Calculations on a free-standing (100) slab of monoclinic (P21/c) Hf$_{0.5}$Zr$_{0.5}$O$_{2}$ with 6 cation layers (Hf/Zr in alternate layers, double-sided adsorption, 2 H$_{2}$O per side, cell area 27 Å²) with one-shot HSE06 on r2SCAN+rVV10 orbitals and geometries (remark: not checked against measurements) yield a relative energy (references: bulk monoclinic P21/c and free H$_{2}$O, 0 K) of -5.4 meV per cation.